a-BN with sp² hybridization, reaction B-N + HCl → B-Cl + H-N of one molecule with one B-N bond, in the pristine host without the molecule, for one 1.47 Å bond chosen as representative, with 3 N around the target B and 3 B around the leaving N, at 110° and 122° to the bond | r2SCAN+rVV10 (remark: the glass is a bond-switching model) | net Bader charge of the boron atom under attack 2.27 e | atoms-in-molecules (AIM) net charge of the leaving nitrogen -2.25 e